First-principles data

r²SCAN predicts that Rh₃Fe₂V (Cmmm) has a V 3d partial density of states at the Fermi level per eV per V atom of 0.96, a Fe 3d partial density of states at the Fermi level per eV per Fe atom of 0.67 and a Rh 4d partial density of states at the Fermi level per eV per Rh atom of 0.41.
r²SCAN+U+rVV10 predicts that CoInCl6 (C2) has a density of states effective mass of holes of 7.2 m0, an effective density of states for holes at T = 300 K of 4.8e+20 cm⁻³ and an E(VB) − E(VB−1) of 0.05 eV.
r²SCAN gives PdCa₃N (Pm3̄m) a ⟨V_Bader⟩(Ca) of 14.8 Å3, a ⟨V_Bader⟩(Pd) of 45.2 Å3 and a ⟨V_Bader⟩(N) of 19.4 Å3.
r²SCAN predicts that SnAu₆Pd₂ (P4₂/mnm) has a D(EF) with spin-orbit interaction of 0.35 per eV per atom.